Simulation summary

At the HSE06 hybrid DFT level, Si on Hf's site next to interstitial O in monoclinic HfO2 [P21/c] (charge -1, spin 1/2, about C1 symmetry, nucleus: Hf with 7 O at 2.04 to 2.27 Å, 2.14 Å from the atom with the most spin) (remark: this charge is never the stable one; the isotropic part lacks core polarization) shows a principal ¹⁷⁷Hf hyperfine value (smallest in size) of -8.43 MHz, a principal ¹⁷⁷Hf hyperfine value (middle in size) of -8.58 MHz and a principal ¹⁷⁷Hf hyperfine value (largest in size) of -10.2 MHz.